* amorphous Al2SiO5 network, reaction Si-O + H2 → Si-H + H-O of one molecule with one Si-O bond, one site chosen for a low-lying TS, bond length 1.57 Å, attacked Si neighbors: 4 O, leaving O neighbors: 1 Si + 1 Al, Si–O–Al angle: 147°: PBE0-D3(BJ) on r2SCAN+rVV10 geometries (remark: not checked against measurements; a learned potential made the glass; the search is unsure in glasses with a metal) E(pre-reaction complex) − E(empty glass) − E(free molecule) 0.05 eV